Simulation summary

Formula  Symmetry  Theory  Remark  Longitudinal acoustic velocity (polycrystalline average) [km/s]  S-wave velocity of the polycrystalline material [km/s]  Elastic Debye temperature θ<sub>D</sub> [K]
AlIn<sub>4</sub>N<sub>2</sub>P<sub>3</sub>  Cm  PET-MAD-S 1.6 (machine-learned potential)  -  5.393  2.906  355.8
MoNb<sub>3</sub>Ru<sub>2</sub>  Amm2  DFT-PBEsol  -  5.956  3.026  403.0
NbO<sub>7</sub>Sc<sub>2</sub>V  Cm  hybrid DFT (HSE06)  -  7.221  3.576  501.8
AlC<sub>2</sub>Hf<sub>2</sub>InSc<sub>4</sub>  I4/mmm  DFT-PBEsol  -  6.181  3.833  482.2
Ta<sub>10</sub>TiZr  C2/m  DFT (r2SCAN)  -  4.140  1.940  246.7
AgZn<sub>4</sub>Zr  F-43m  MACE-MPA-0 (machine-learned potential)  -  3.447  1.091  145.7
BeCd<sub>2</sub>SeTe<sub>3</sub>Zn  Amm2  DFT-PBEsol  -  3.703  1.914  210.6
AlAuZr  F-43m  PET-OMat-S (machine-learned potential)  -  4.627  2.397  289.1
MgMoO<sub>6</sub>RaSr  F-43m  PET-MAD-S 1.6 (machine-learned potential)  -  5.828  3.420  480.5
GeMg<sub>4</sub>O<sub>8</sub>Si  P3m1  DFT-PBEsol  -  7.488  4.237  635.3
TiMoC  Pmn21  DFT-PBEsol  -  7.648  4.214  606.8
Hf4NbMo  Cmmm  DFT-PBEsol  -  3.959  1.988  246.1
AlHfRhRu  F-43m  PET-OMAD-S (machine-learned potential)  -  5.477  3.051  411.0
As<sub>4</sub>SeTe<sub>3</sub>Ti<sub>4</sub>  C2  DFT-PBEsol  doubtful: it relaxed to a cell whose proportions differ from the given one's by over 8%  5.394  3.309  407.4
Cd<sub>2</sub>Mg<sub>2</sub>S<sub>3</sub>Se<sub>3</sub>Zn<sub>2</sub>  P1  hybrid DFT (HSE06)  -  4.558  2.274  262.2
Ta7NbPt2  Amm2  DFT-PBEsol  -  4.167  1.814  236.9
Y2Pt2Zn  Immm  DFT-PBEsol  -  4.090  1.964  242.2
Ga<sub>2</sub>HfRu<sub>4</sub>Sc<sub>5</sub>  I4/mmm  DFT-PBEsol  -  5.363  2.958  383.5
HfAu4Al  Cmmm  DFT-PBEsol  -  3.820  1.753  228.3
Zr2MoPt  Fm-3m  SevenNet-l3i5 (machine-learned potential)  -  4.660  1.783  227.6
InLuScZn  I4/mmm  hybrid DFT (HSE06)  -  4.016  2.284  270.2
CoZnSi  P21/m  DFT-PBEsol  -  5.992  3.311  463.6
AlB<sub>2</sub>GaN<sub>4</sub>  Amm2  DFT-PBEsol  -  10.71  6.377  1042
BaMg<sub>4</sub>Sr  F-43m  MACE-MPA-0 (machine-learned potential)  -  3.846  2.247  231.8
MoIrPt8  P4/m  DFT-PBEsol  -  4.743  2.429  329.4
Al<sub>6</sub>CoNi<sub>3</sub>Ti<sub>2</sub>  I4mm  DFT-PBEsol  -  6.998  3.886  548.3
FeO<sub>3</sub>Ru  Amm2  DFT-PBEsol  not the ground state  5.683  2.595  386.0
Na<sub>6</sub>OTe<sub>2</sub>  Fm-3m  SevenNet-l3i5 (machine-learned potential)  -  3.583  2.066  232.3
CaPdAu4  F-43m  PET-OMAD-S (machine-learned potential)  -  3.627  1.753  221.0
SeTe<sub>3</sub>Zn<sub>4</sub>  Cm  DFT-PBEsol  -  2.826  1.313  139.5
FeGa  Pm-3m  SevenNet-0 (machine-learned potential)  -  4.384  2.113  306.6
Ge<sub>2</sub>HfO<sub>8</sub>Zr  I-4m2  DFT-PBEsol  -  7.103  3.676  540.2